MnV2O5 (Cmcm, orthorhombic) by r²SCAN+U+rVV10 -> heat of formation -2.4 eV atom⁻¹
Nb2RhGa3 (P6_3/mmc, hexagonal) by r2SCAN -> heat of formation -0.5 eV atom⁻¹